compound	case	functional	maximum Hirshfeld spin on an individual carbonyl ligand	trimethylphosphine ligand spin population (Hirshfeld analysis)
gaseous W(CO)4(PMe3)⁻	doublet, anion of: tetracarbonyl(trimethylphosphine)tungsten	ωB97X-D3(BJ)	0.27	0.08